Calculated properties

Calculations on Pt2NiCuAl5 (P3m1) (+1.5% uniaxial strain along [0001]) with GGA-PBEsol yield a length of lattice vector a of 4.022 angstrom, a unit-cell edge length c of 10.41 angstrom, a ρ of 7.374 g/cc, an average nearest-neighbor distance of 2.468 angstrom, a minimum distance from Ni to its nearest neighbors of 2.397 angstrom and a largest Ni–ligand distance in the first coordination shell of 2.979 angstrom.
Calculations on orthorhombic NbMoAs2 (No. 25) with GGA-PBEsol yield a length of lattice vector a of 3.348 angstrom, a cell length b of 3.388 angstrom, a unit-cell edge length c of 5.803 angstrom, a ρ of 8.543 g/cc, an average nearest-neighbor distance of 2.564 angstrom and a minimum distance from Mo to its nearest neighbors of 2.558 angstrom.